First-principles data

rhombohedral barium titanium oxide (space group R3m), Ir(Ba); HSE06; distance between Ir and its nearest neighbor O in the +2 charge state: 1.92 Å; Ir displacement from the ideal lattice site, charge state +2: 1.14 Å; distance between Ir and its nearest neighbor O in the +1 charge state: 1.93 Å; Ir displacement from the ideal lattice site, charge state +1: 1.00 Å; distance between Ir and its nearest neighbor O in the 0 charge state: 1.95 Å; Ir displacement from the ideal lattice site, charge state 0: 1.54 Å
rhombohedral lead zirconate titanate 50/50 (space group R3m), Ir(Ti); r2SCAN; distance between Ir and its nearest neighbor O in the -5 charge state: 2.01 Å; Ir displacement from the ideal lattice site, charge state -5: 1.26 Å
B-Nb2O5 (space group C2/c), Ir on Nb's site; HSE06; distance between Ir and its nearest neighbor O in the -2 charge state: 1.97 Å; Ir displacement from the ideal lattice site, charge state -2: 0.24 Å